Simulation summary

tetragonal Y2Ir5SnSi2 (P4/mbm), Ir-193 Moessbauer spectrometry / r²SCAN / mean isomer shift against Ir metal: -0.20 mm/s
orthorhombic W2RhIr5 (Amm2), Ir-193 Moessbauer spectrometry / r²SCAN / mean isomer shift against Ir metal: 0.50 mm/s
tetragonal La2NiIr4P3 (P-4m2), Ir-193 Moessbauer spectrometry / r²SCAN / mean isomer shift against Ir metal: -0.08 mm/s
orthorhombic Mn3Ir (Cmcm), Ir-193 Moessbauer spectrometry / r²SCAN / mean isomer shift against Ir metal: 0.84 mm/s
orthorhombic Mg2Ir3In (Cmmm), Ir-193 Moessbauer spectrometry / r²SCAN / mean isomer shift against Ir metal: -0.81 mm/s
La2Ir4GeSb3 (P-4m2), 193Ir Mössbauer spectrum / r²SCAN / mean isomer shift against Ir metal: -0.59 mm/s
tetragonal Mn2NiIr9 (P4/mmm), Ir-193 Moessbauer spectrometry / r²SCAN / mean isomer shift against Ir metal: 0.42 mm/s
orthorhombic Zr6Ir5Cu (Immm), Ir-193 Moessbauer spectrometry / r²SCAN / mean isomer shift against Ir metal: 1.57 mm/s
orthorhombic Ti8Ir7Al15 (Imm2), Ir-193 Moessbauer spectrometry / r²SCAN / mean isomer shift against Ir metal: 0.89 mm/s
rhombohedral Ti3Ir3Al2 (R3m), Ir-193 Moessbauer spectrometry / r²SCAN / mean isomer shift against Ir metal: 0.45 mm/s
monoclinic Nb2CoIrGe2 (Pm), Ir-193 Moessbauer spectrometry / r²SCAN / mean isomer shift against Ir metal: 1.35 mm/s
tetragonal Ti4NbIr5 (P4/mmm), Ir-193 Moessbauer spectrometry / r²SCAN / mean isomer shift against Ir metal: 1.27 mm/s
monoclinic Ir5In2B4 (Cm), Ir-193 Moessbauer spectrometry / r²SCAN / mean isomer shift against Ir metal: -0.15 mm/s
hexagonal TaMoIr6 (P-6m2), Ir-193 Moessbauer spectrometry / r²SCAN / mean isomer shift against Ir metal: 0.51 mm/s
rhombohedral Sc3Ir4In (R-3m), Ir-193 Moessbauer spectrometry / r²SCAN / mean isomer shift against Ir metal: 0.27 mm/s
monoclinic La6NiIr3 (P2_1/m), Ir-193 Moessbauer spectrometry / r²SCAN / mean isomer shift against Ir metal: 3.53 mm/s